Computed values

With LAK on r²SCAN geometries, we obtain for the O atom (of those within 4 Å) whose 1s level changes most at an O vacancy holding one H (charge -1; with two electrons trapped on metals) in amorphous GaZnO_x (Ga/Zn = 1/2) (remark: such values missed their lab check; a learned potential made the glass; some sites may ionize in a larger cell; some sites include a lasting rearrangement of the glass; most sites are probably less stable than at charge +1) a size of the quadrupole coupling C_Q of ¹⁷O, mean over the 6 sites where it's bonded to 4 Zn of 1.76 MHz.
Calculations on the O atom (of those within 4 Å) whose 1s level changes most at interstitial H (charge -1) in amorphous In-Ga-Zn-O (In:Ga:Zn = 5:1:3) with r2SCAN (remark: such values missed their lab check; a learned potential made the glass; some sites include a lasting rearrangement of the glass; most sites probably have a lower form) yield a mean absolute nuclear quadrupole coupling constant C_Q of oxygen-17 across the 3 sites bonded to 3 indium and 1 zinc neighbours of 2.20 MHz and a mean ¹⁷O abs(C_Q), 3 sites bonded to 1 In, 1 Ga and 2 Zn of 2.34 MHz.